Computed values

bare Mo(110), reaction C3H9Si* + H2 → C3H10Si + H* at a full inhibitor layer of chlorotrimethylsilane (bound by SiMe3Cl → SiC3H9* + Cl*; 2.0 per nm²), 1.54 nm² cell, gas at 10 Pa by transition-state theory on rev-vdW-DF2//r2SCAN+rVV10 (remark: r2SCAN+rVV10 missed its lab check on layers' densities and losses; a barrierless path may exist; the adsorbed product is no minimum; the products lie above the transition state; the saddle covers only an earlier part of the step) → log10 of the net rate per site in s⁻¹, ignoring competing reactions (150 °C) -2.4, log10 of the net rate per site in s⁻¹, ignoring competing reactions (250 °C) 1.1, log10 of the net rate per site in s⁻¹, ignoring competing reactions (350 °C) 1.6, log10 of the net rate per site in s⁻¹, ignoring competing reactions (450 °C) 1.8
amorphous TiO2 surface bearing 4.1 OH groups per nm², reaction O-H* + Ru(EtCp)2 → O-Ru(EtCp)* + EtCpH (Ru(EtCp)2 = bis(ethylcyclopentadienyl)ruthenium) at a full inhibitor layer of (dimethylamino)trimethylsilane (bound by SiMe3(NMe2) + H* → SiC3H9* + C2H7N; 3.4 per nm²), less one molecule per cell,, 1.46 nm² cell, gas at 10 Pa by transition-state theory on optB88-vdW//r2SCAN+rVV10 (remark: not checked against measurements; one patch of a glass that a learned potential made; with estimated vibrations) → log10 of the net rate per site in s⁻¹, ignoring competing reactions (150 °C) -11.3, log10 of the net rate per site in s⁻¹, ignoring competing reactions (250 °C) -9.4, log10 of the net rate per site in s⁻¹, ignoring competing reactions (350 °C) -8.1